## clean Si(001)-2x1, rebonded SB-stepped, reaction Si3H8(g) → SiH(SiH3)2* + H* (dissociative adsorption) at two neighbouring rebonded atoms at a step's foot (bare Si and bare Si), surface cell area 4.73 nm²
RPBE//r²SCAN+rVV10 results
remark: not checked against measurements; other bonds change too; the steps were kept buckled, though a level form with spins is lower in some methods
adsorption energy before reaction (negative if bound): 0.11 eV

## hydroxylated (101) surface of α-cristobalite SiO2, 4.9 OH nm⁻², all single silanols, reaction O-Hf(MeCp)2(OMe)* + H2S → O-Hf(MeCp)2(SH)* + MeOH (co-reactant's ligand exchange; following O-H* + Hf(MeCp)2Me(OMe) → O-Hf(MeCp)2(OMe)* + CH4; the grafted Hf is bonded to one O of the surface), surface cell area 1.63 nm²
r²SCAN+rVV10 results
remark: not checked against measurements
adsorption energy before reaction (negative if bound): -0.46 eV
overall reaction energy, from separated reactants to separated products: 0.21 eV
overall reaction energy at the best site found, separated reactants to separated products: 0.15 eV
reaction energy from separated reactants to adsorbed products, before desorption: -0.38 eV
ΔE_des of the gaseous product: 0.59 eV